Computed values

formula, symmetry, system, functional, phonon frequency below which 50% of the heat is carried [1/cm], phonon frequency below which 90% of the heat is carried [1/cm]
double perovskite Sr2YbSbO6, -, T/K = 600, r2SCAN, 57, 171
Bi2Si3O9, P63/m, at 300 K, r2SCAN, 39, 207
antifluorite lithium telluride, -, T/K = 300, r2SCAN, 56, 89
EuTiO3Cl, No. 12, T/K = 300, r2SCAN, 58, 219
zinc tin arsenide, No. 160, T/K = 600, r2SCAN+rVV10, 41, 82
CrPSeS3, C2/m, at 600 K, r2SCAN+rVV10, 46, 125
Ba2CuScO4, No. 123, T/K = 300, r2SCAN, 64, 345
FeCo, No. 227, T/K = 600, r2SCAN, 179, 240